Computed values

Si0.5Ge0.5(100), with OH on each dimer's Si and H on its Ge, on alternate sides of the row, recoil ejection of GeH from the surface, kick along the outward normal to the group GeH as a whole, which has 1 Ge-Ge and 2 Ge-Si bonds to the surface and whose Ge lies 2.12 Å below the highest atom, 1.22 nm² cell at 0 K, one trajectory after a recoil of 8.166 eV | r2SCAN molecular dynamics | surface-normal KE of GeH at 11.8 fs: 7.22 eV | surface-normal KE of GeH at 23.8 fs: 5.36 eV | surface-normal KE of GeH at 38.8 fs: 3.33 eV | surface-normal KE of GeH at 57.32 fs: 2.01 eV | surface-normal KE of GeH at 82.86 fs: 1.21 eV | surface-normal KE of GeH at 112.17 fs: 1.07 eV